DFT results

Q: What does r²SCAN give for CaIrP in P213?
A: The shear modulus is 29.6 GPa, the Young's modulus is 81.8 GPa, the Poisson ratio is 0.38, the density is 7.40 g/cm³, the hydrostatic bulk modulus is 113 GPa and the universal anisotropy index is 1.2.

Q: What does r²SCAN give for triclinic CaGe2O5?
A: The shear modulus is 64.9 GPa, the Young's modulus is 168 GPa, the Poisson ratio is 0.29, the density is 4.85 g/cm³, the hydrostatic bulk modulus is 124 GPa and the universal anisotropy index is 2.4.
In experiments on CaGe2O5 (phase not stated), the density is 4.86 g/cm³.

Task: estimate the r²SCAN result for Y2MgMnC in P4/mmm.
Answer: shear modulus 57.8 GPa, Young's modulus 138 GPa, Poisson ratio 0.20, density 4.40 g/cm³, hydrostatic bulk modulus 75.9 GPa and universal anisotropy index 0.44

Q: What does r²SCAN give for V12PtSi3 in Pmmm?
A: The shear modulus is 106 GPa, the Young's modulus is 274 GPa, the Poisson ratio is 0.29, the density is 7.10 g/cm³, the hydrostatic bulk modulus is 215 GPa and the universal anisotropy index is 0.04.

Q: What does r2SCAN+U give for ScCr(BO3)2 in R-3?
A: The shear modulus is 101 GPa, the Young's modulus is 257 GPa, the Poisson ratio is 0.28, the density is 3.81 g/cm³, the hydrostatic bulk modulus is 187 GPa and the universal anisotropy index is 0.75.

Task: estimate the r²SCAN result for ZrGeAs in P4/nmm.
Answer: shear modulus 69.0 GPa, Young's modulus 173 GPa, Poisson ratio 0.25, density 6.98 g/cm³, hydrostatic bulk modulus 117 GPa and universal anisotropy index 0.75

Task: estimate the r²SCAN result for Ag6PtF12 in R-3.
Answer: shear modulus 10.5 GPa, Young's modulus 29.7 GPa, Poisson ratio 0.42, density 6.28 g/cm³, hydrostatic bulk modulus 63.1 GPa and universal anisotropy index 0.42

Q: What does r²SCAN give for KLiO in Cmce?
A: The shear modulus is 14.8 GPa, the Young's modulus is 39.6 GPa, the Poisson ratio is 0.33, the density is 2.36 g/cm³, the hydrostatic bulk modulus is 35.3 GPa and the universal anisotropy index is 24.

Q: What does r²SCAN give for VRh3Ga2 in P4/mmm?
A: The shear modulus is 96.9 GPa, the Young's modulus is 253 GPa, the Poisson ratio is 0.31, the density is 10.2 g/cm³, the hydrostatic bulk modulus is 216 GPa and the universal anisotropy index is 0.51.

Q: What does r²SCAN give for Co22B6Sb in Fm-3m?
A: The shear modulus is 106 GPa, the Young's modulus is 277 GPa, the Poisson ratio is 0.30, the density is 8.58 g/cm³, the hydrostatic bulk modulus is 232 GPa and the universal anisotropy index is 0.13.

Q: What does r²SCAN give for KVO3 in Pbcm?
A: The shear modulus is 11.4 GPa, the Young's modulus is 30.6 GPa, the Poisson ratio is 0.34, the density is 2.93 g/cm³, the hydrostatic bulk modulus is 31.9 GPa and the universal anisotropy index is 12.
When KVO3 (Pbcm) is measured, the density is 2.9 g/cm³ (orthorhombic, directly measured) and the bulk modulus is 84.7 GPa (single crystal, linear P-V fit, diamond-anvil single-crystal XRD).

Q: What does r²SCAN give for Cu5Zn in Cmmm?
A: The shear modulus is 52.8 GPa, the Young's modulus is 142 GPa, the Poisson ratio is 0.35, the density is 9.02 g/cm³, the hydrostatic bulk modulus is 153 GPa and the universal anisotropy index is 2.1.

Q: What does r²SCAN give for LuRu2 in P63/mmc?
A: The shear modulus is 49.0 GPa, the Young's modulus is 135 GPa, the Poisson ratio is 0.38, the density is 12.3 g/cm³, the hydrostatic bulk modulus is 190 GPa and the universal anisotropy index is 0.05.

Q: What does r2SCAN+U give for Ba3Fe2TiO8 in Ama2?
A: The shear modulus is 61.8 GPa, the Young's modulus is 156 GPa, the Poisson ratio is 0.26, the density is 5.78 g/cm³, the hydrostatic bulk modulus is 109 GPa and the universal anisotropy index is 0.36.

Task: estimate the r²SCAN result for Cu2MgSiTeSe3 in Cm.
Answer: shear modulus 25.2 GPa, Young's modulus 66.4 GPa, Poisson ratio 0.32, density 4.85 g/cm³, hydrostatic bulk modulus 61.7 GPa and universal anisotropy index 0.82

Q: What does r²SCAN give for Nb5Ru in Cmmm?
A: The shear modulus is 61.9 GPa, the Young's modulus is 168 GPa, the Poisson ratio is 0.36, the density is 9.13 g/cm³, the hydrostatic bulk modulus is 201 GPa and the universal anisotropy index is 0.75.

Task: estimate the r²SCAN result for Ca2PdGa3Al4 in P-4m2.
Answer: shear modulus 36.2 GPa, Young's modulus 93.1 GPa, Poisson ratio 0.28, density 4.30 g/cm³, hydrostatic bulk modulus 71.6 GPa and universal anisotropy index 0.04

Q: What does r²SCAN give for YNiRhSi2 in I-4m2?
A: The shear modulus is 80.0 GPa, the Young's modulus is 204 GPa, the Poisson ratio is 0.28, the density is 6.55 g/cm³, the hydrostatic bulk modulus is 152 GPa and the universal anisotropy index is 0.17.

Task: estimate the r2SCAN+rVV10 result for BaZrAs in P4/nmm.
Answer: shear modulus 14.6 GPa, Young's modulus 37.1 GPa, Poisson ratio 0.27, density 5.16 g/cm³, hydrostatic bulk modulus 20.8 GPa and universal anisotropy index 3.8

Q: What does r²SCAN give for BaMgAg2Zn2 in P-3m1?
A: The shear modulus is 19.3 GPa, the Young's modulus is 51.2 GPa, the Poisson ratio is 0.33, the density is 6.05 g/cm³, the hydrostatic bulk modulus is 48.4 GPa and the universal anisotropy index is 1.2.

Q: What does r²SCAN give for HfNb2P in Cmcm?
A: The shear modulus is 97.8 GPa, the Young's modulus is 248 GPa, the Poisson ratio is 0.27, the density is 9.41 g/cm³, the hydrostatic bulk modulus is 179 GPa and the universal anisotropy index is 0.09.

Q: What does r²SCAN give for Ho2Zn17 in R-3m?
A: The shear modulus is 63.8 GPa, the Young's modulus is 157 GPa, the Poisson ratio is 0.23, the density is 8.22 g/cm³, the hydrostatic bulk modulus is 97.0 GPa and the universal anisotropy index is 0.03.

Task: estimate the r²SCAN result for Sr3Zn2In2Ge4 in P-3m1.
Answer: shear modulus 35.8 GPa, Young's modulus 86.6 GPa, Poisson ratio 0.21, density 5.42 g/cm³, hydrostatic bulk modulus 48.6 GPa and universal anisotropy index 0.33

Q: What does r²SCAN give for YCuSi in I41md?
A: The shear modulus is 57.2 GPa, the Young's modulus is 145 GPa, the Poisson ratio is 0.27, the density is 5.33 g/cm³, the hydrostatic bulk modulus is 103 GPa and the universal anisotropy index is 0.07.

Task: estimate the r2SCAN+rVV10 result for Mg(H2SO4)2(HSO4)2 in P21/c.
Answer: shear modulus 16.6 GPa, Young's modulus 40.5 GPa, Poisson ratio 0.22, density 2.41 g/cm³, hydrostatic bulk modulus 20.3 GPa and universal anisotropy index 1.8

Q: What does r2SCAN+rVV10 give for CrTe3 in P21/c?
A: The shear modulus is 15.5 GPa, the Young's modulus is 39.2 GPa, the Poisson ratio is 0.27, the density is 6.18 g/cm³, the hydrostatic bulk modulus is 24.6 GPa and the universal anisotropy index is 3.1.

Task: estimate the r²SCAN result for Sc3Hf in Imm2.
Answer: shear modulus 42.2 GPa, Young's modulus 105 GPa, Poisson ratio 0.24, density 5.43 g/cm³, hydrostatic bulk modulus 67.6 GPa and universal anisotropy index 0.02

Q: What does r²SCAN give for Ti3AlN in Cmcm?
A: The shear modulus is 110 GPa, the Young's modulus is 268 GPa, the Poisson ratio is 0.21, the density is 4.44 g/cm³, the hydrostatic bulk modulus is 155 GPa and the universal anisotropy index is 0.18.

Task: estimate the r²SCAN result for Ag5BiSe5 in C2/m.
Answer: shear modulus 18.8 GPa, Young's modulus 49.7 GPa, Poisson ratio 0.32, density 7.37 g/cm³, hydrostatic bulk modulus 43.9 GPa and universal anisotropy index 1.8

Task: estimate the r²SCAN result for Zr6InSn in P-6m2.
Answer: shear modulus 34.0 GPa, Young's modulus 92.0 GPa, Poisson ratio 0.35, density 7.24 g/cm³, hydrostatic bulk modulus 103 GPa and universal anisotropy index 1.2

Q: What does r²SCAN give for Na2SrMg(PO4)2 in C2/c?
A: The shear modulus is 56.8 GPa, the Young's modulus is 141 GPa, the Poisson ratio is 0.24, the density is 3.57 g/cm³, the hydrostatic bulk modulus is 88.9 GPa and the universal anisotropy index is 0.10.

Q: What does r2SCAN+rVV10 give for C10H28Cl2N2O2S2 in P-1?
A: The shear modulus is 6.0 GPa, the Young's modulus is 15.9 GPa, the Poisson ratio is 0.32, the density is 1.40 g/cm³, the hydrostatic bulk modulus is 13.9 GPa and the universal anisotropy index is 1.1.